DFT results

Calculations on a Hf atom (bonded to 5 O at 1.99 to 2.41 Å and 1 Mo at 3.44 Å; 2.0 Å from the defect's centre; 2.6 Å into the monoclinic HfO2(010) from the electrode's outer plane) at an O vacancy (1.7 Å into the monoclinic HfO2(010) from the electrode's outer plane) in a stack of m-HfO₂(010) between two Mo(110) contacts (5.6 extra O/nm²) with LAK ΔSCF on r2SCAN geometries (remark: atoms' shifts narrowly missed their lab check; one small model of the interface; a final state screened by an electron from the metal, up to 1 eV under the poorly screened one; the shift's zero is unsure by a few tenths of an eV; the frozen core made Hf's shifts 21% too large in test molecules) yield a Hf 4f binding energy shift referenced to the average in defect-free monoclinic HfO₂(010) at 3–5.5 Å from the metal of -0.90 eV.

Calculations on a Ge–Hf defect pair (Ge(Al)–Hf(Al)) in sapphire (alumina) (charge 0, atom: Hf with 6 O at 2.04 to 2.12 Å and 1 Ge at 2.56 Å, part of the defect) with r2SCAN ΔSCF (remark: such values missed their lab check, which had only other elements; the frozen core may make Hf's shifts 10 to 20% too large) yield a ΔEB(Hf 4f) relative to Hf_Al (q = +1) of -1.72 eV, an initial-state Hf 4f binding-energy shift with respect to the Hf_Al defect with charge +1 of -1.35 eV and a final-state relaxation contribution to the Hf 4f BE shift (reference: Hf on the Al sublattice at charge +1) of -0.37 eV.

With r2SCAN ΔSCF on HSE06 geometries, we obtain for a Hf atom (bonded to 7 O at 1.95 to 2.48 Å; 2.5 Å from the defect's centre; 4.7 Å into the amorphous HfO2 from the SiO2/HfO2 interface nearest the channel's upper face) at an O vacancy (charge +2; 4.5 Å into the amorphous HfO2 from the SiO2/HfO2 interface nearest the channel's upper face) in a stack of HfO2/SiO2 on Si(001) (remark: atoms' shifts narrowly missed their lab check; one small model of the interface; includes a wider rearrangement of the stack; a final state kept from drawing electrons into an empty level; the frozen core made Hf's shifts 21% too large in test molecules) a Hf 4f core-electron binding energy shift (ΔCEBE), zeroed at the interior average of the amorphous HfO₂ film without the defect of -0.04 eV.

With HSE06 ΔSCF, we obtain for a Hf atom (bonded to 6 O at 1.97 to 2.51 Å; 2.6 Å from the defect's centre; 0.7 Å into the amorphous Hf0.5Zr0.5O2 from the interface) at an O vacancy (charge +2; 2.7 Å into the amorphous Hf0.5Zr0.5O2 from the interface) in a stack of amorphous SiO₂ with an amorphous Hf₀.₅Zr₀.₅O₂ overlayer (remark: atoms' shifts narrowly missed their lab check; one small model of the interface; includes a wider rearrangement of the stack; atoms move off their sites; the frozen core made Hf's shifts 21% too large in test molecules) a Hf 4f chemical shift relative to the same atom in the absence of the defect of 1.03 eV.

With PBEsol ΔSCF on r2SCAN geometries, we obtain for a Hf atom (bonded to 5 O at 2.03 to 2.17 Å and 1 F at 2.15 Å; bonded to the added F; 3.0 Å into the orthorhombic Hf0.5Zr0.5O2 from the electrode's outer plane that the polarization points towards) at interstitial F (2.4 Å into the orthorhombic Hf0.5Zr0.5O2 from the electrode's outer plane that the polarization points towards) in a stack of orthorhombic-phase Hf₀.₅Zr₀.₅O₂ with TiN(111) top and bottom electrodes and 5.6 O atoms added per nm² (remark: atoms' shifts narrowly missed their lab check; one small model of the interface; the oxide has a head-to-head domain wall; without the defect, a final state screened by an electron from the metal, up to 1 eV under the poorly screened one; a final state screened by an electron from the metal, up to 1 eV under the poorly screened one; the frozen core made Hf's shifts 21% too large in test molecules) a Hf 4f chemical shift relative to the same atom in the absence of the defect of -0.01 eV, an initial-state Hf 4f binding energy shift relative to the same atom in the defect-free structure of -0.20 eV and a final-state term of ΔEB(Hf 4f) relative to the same atom in the defect-free model of 0.19 eV.

With HSE06 ΔSCF, we obtain for a Hf atom (bonded to 6 O at 2.05 to 2.39 Å; 2.0 Å from the defect's centre; 6.3 Å into the monoclinic HfO2 from the other interface) at an O vacancy (charge 0; 5.9 Å into the monoclinic HfO2 from the interface) in a stack of layer of (001)-oriented m-HfO₂ with an amorphous SiO₂ underlayer (remark: atoms' shifts narrowly missed their lab check; one small model of the interface; the frozen core made Hf's shifts 21% too large in test molecules) a Hf 4f XPS chemical shift from the mean line inside the monoclinic HfO₂ layer of the defect-free stack of -0.51 eV.

Calculations on a technetium atom occupying a hafnium lattice site in monoclinic HfO2 (charge +3, atom: Hf with 7 O at 2.03 to 2.32 Å, 4.0 Å from the defect) with HSE06 ΔSCF on r2SCAN geometries (remark: such values missed their lab check, which had only other elements; the frozen core may make Hf's shifts 10 to 20% too large) yield a binding-energy shift of the Hf 4f photoemission peak from its position in the defect-free material of 0.81 eV.

With HSE06 ΔSCF on r2SCAN geometries, we obtain for an Al–Hf defect pair (Al(Ga)–Hf(Ga)) in beta-gallium oxide (charge +1, on the Ga site with 6 O at 1.94 to 2.07 Å, atom: Hf with 6 O at 2.01 to 2.16 Å, part of the defect) (remark: such values missed their lab check, which had only other elements; the frozen core may make Hf's shifts 10 to 20% too large) a ΔEB(Hf 4f) relative to Hf_Ga (q = +1) of 0.03 eV.